Computed values

1. TiO2 in Pnma, (001) surface, 9.1 Å film: MACE-MPA-0 (machine-learned potential) surface energy per unit area 0.8 J m-2 [measured: TiO2 (rutile, P42/mnm): mean surface energy 2.2 J/m² (surface enthalpy)]
2. Al1 In1 N2 in P3m1, substitutional silicon impurity at the nitrogen site (Si(N)) (next to 3 Al and 1 In), 1 in 18: PBEsol lattice parameter a 3.360 Å, lattice parameter c 5.505 Å, average distance from the dopant site to its 4 nearest neighbors 2.387 Å, relative change in volume per atom 4.298 %
3. Mo3 Se1 Te7 W1 in P3m1, substitutional antimony impurity at the tellurium site (Sb(Te)) (site 4 of 7), 14.3% Sb: r2SCAN+rVV10 (remark: doubtful: the moment doesn't fit the electron count, so bands are partly filled on this k-mesh) total magnetic moment per cell 0.532 Bohr magnetons, maximum local spin moment 0.319 Bohr magnetons
4. Mo1 P3 Ta1 W1 in Amm2, neutral vacant phosphorus site (Vac(P)) (next to 2 Mo and 4 Ta), 30-atom cell, from the pure elements: LDA (remark: doubtful: it includes the strain energy of another functional's geometry) formation energy E_f 3.9 eV